DFT results

We ran r²SCAN+U on V2ReO6 (P42/mnm) and found that its largest atom-resolved magnetic moment is 1.38 Bohr magnetons, its magnetization is 0.62 T, its magnitude of the spin polarization at the Fermi level is 100 % and its ferromagnetic stabilization energy relative to the lowest competing magnetic order is 29 meV per magnetic atom.